Computed values

Crystal	Space group	System	Method	Remark	Top optical phonon [cm⁻¹]
WCu2Ni	P4/mmm	on the lattice of WRu2Ni	r2SCAN meta-GGA	without LO-TO splitting	213